Simulation summary

With r2SCAN meta-GGA, we obtain for Y2RuGa3 [R-3m, rhombohedral] a density of 7.29 g/cm³, an energy above competing phases of 67 meV/atom, a cohesive energy of 4.49 eV/atom and a states at Fermi level of 0.60 per eV per atom.
Calculations on KCrBr3 [Pnma] with r2SCAN+rVV10 yield a density of 3.99 g/cm³, an energy above competing phases of -5 meV/atom, a cohesive energy of 3.21 eV/atom and a states at Fermi level of 0.19 per eV per atom.
With r2SCAN+U, we obtain for K2Ag2V2O7 [C2/m] a density of 3.94 g/cm³ and an energy above competing phases of 30 meV/atom.
With r2SCAN meta-GGA, we obtain for KCuMnF6 [P2/m, monoclinic] a density of 3.60 g/cm³, an energy above competing phases of 40 meV/atom and a cohesive energy of 4.05 eV/atom.
Calculations on Cu(OH)F [Pc, monoclinic] with r2SCAN+rVV10 yield a density of 4.67 g/cm³ and a cohesive energy of 3.87 eV/atom.
Calculations on SmTeI [Pmmn] with DFT (PBE) yield a density of 4.88 g/cm³ and an energy above competing phases of 5 meV/atom.
With r2SCAN meta-GGA, we obtain for CsAlTeSe [Immm, orthorhombic] a density of 3.95 g/cm³ and a cohesive energy of 3.47 eV/atom.
Calculations on BeB2O4 [Cc, monoclinic] (no spin) with r2SCAN meta-GGA yield a density of 3.15 g/cm³ and a cohesive energy of 6.62 eV/atom.
With r2SCAN meta-GGA, we obtain for K4Cu5O10 [Fmmm, orthorhombic] a density of 3.57 g/cm³, an energy above competing phases of 40 meV/atom, a cohesive energy of 3.72 eV/atom and a states at Fermi level of 0.41 per eV per atom.
With r2SCAN meta-GGA, we obtain for AgCo2SeCl3 [P2221] a density of 3.80 g/cm³ and a cohesive energy of 3.35 eV/atom.
Calculations on La2Zn17 [R-3m, rhombohedral] with r2SCAN meta-GGA yield a density of 7.46 g/cm³, an energy above competing phases of -2 meV/atom, a cohesive energy of 2.03 eV/atom and a states at Fermi level of 0.21 per eV per atom.
With DFT (PBE), we obtain for Cs2SiAs2 [Ibam, orthorhombic] a density of 3.95 g/cm³, an energy above competing phases of -100 meV/atom and a cohesive energy of 2.86 eV/atom.